Calculated properties

| Formula | Space group | System | Theory | Remark | Result |
|---|---|---|---|---|---|
| 4H-SiC | - | N-B pair (N<sub>C</sub>–B<sub>C</sub>), ground-state configuration in each charge state | DD-r²SCAN | not checked against measurements | relaxation volume for q = +1, E<sub>F</sub> at the VBM 1.9 Å^3; relaxation volume ΔV<sub>rel</sub> of the +1 charge state, Fermi energy at the conduction band edge 2.4 Å^3; strain derivative of the defect formation energy, dE_f/dε, for biaxial tension in the (001) plane, q = +1, E<sub>F</sub> at the VBM -51 meV/%; rate of change of the formation energy with uniaxial-stress tensile strain along [100], q = +1, Fermi energy at the valence band edge, lowest value over orientations -50 meV/%; maximum strain derivative of the defect formation energy over orientations, uniaxial tension along [100], charge state +1, Fermi level at the VBM 40 meV/% |
| monoclinic HfO<sub>2</sub> | P2<sub>1</sub>/c | interstitial Ir (Ir<sub>i</sub>), ground-state configuration in each charge state | DFT (r2SCAN) | not checked against measurements | relaxation volume for q = +1, E<sub>F</sub> at the VBM 12.5 Å^3; relaxation volume ΔV<sub>rel</sub> of the +1 charge state, Fermi energy at the conduction band edge 13.4 Å^3; strain derivative of the defect formation energy, dE_f/dε, for biaxial tension in the (001) plane, q = +1, E<sub>F</sub> at the VBM -251 meV/%; ∂E<sub>form</sub>/∂ε for [100] uniaxial loading with free lateral relaxation, tensile strain positive, charge +1, Fermi energy at the VBM -164 meV/% |